Within DFT (PBEsol), wurtzite GaN with Mg on 12.5% of the cation sites and Sn on 12.5% of the cation sites (stress-free, one quasi-random Ga36Mg6Sn6N48 cell, single domain) (remark: not checked against measurements) is found to have a C11 of 299 GPa, a C12 of 118 GPa, a C13 of 90 GPa, a C33 of 311 GPa and a C44 of 79 GPa. polar o-ZrO₂ co-doped with cation-site V (6.25%) and anion-site N (3.12%) (stress-free, one quasi-random Zr30V2O62N2 cell, single domain, axis 1 the long one and 3 along the polarization as counted from fluorite) was studied in HSE06 hybrid DFT (remark: not checked against measurements), where its C11 equals 282 GPa, its C22 equals 382 GPa, its C33 equals 381 GPa, its C23 equals 127 GPa, its C13 equals 81 GPa and its C12 equals 110 GPa. Within DFT (PBEsol), polar orthorhombic (Pca21) ZrO2 with Sr on 3.12% of the cation sites and Nb on 6.25% of the cation sites (stress-free, one quasi-random Zr29Nb2SrO64 cell, single domain, axis 1 the long one and 3 along the polarization as counted from fluorite) (remark: not checked against measurements) is found to have a C11 of 343 GPa, a C22 of 360 GPa, a C33 of 346 GPa, a C23 of 121 GPa, a C13 of 105 GPa and a C12 of 137 GPa. Within r2SCAN+rVV10, polar orthorhombic (Pca21) HfO₂ with Sr on 3.12% of the cation sites and Nb on 6.25% of the cation sites (stress-free, one quasi-random Hf29Nb2SrO64 cell, single domain, axis 1 the long one and 3 along the polarization as counted from fluorite) (remark: not checked against measurements) is found to have a C11 of 386 GPa, a C22 of 401 GPa, a C33 of 385 GPa, a C23 of 131 GPa, a C13 of 114 GPa and a C12 of 151 GPa.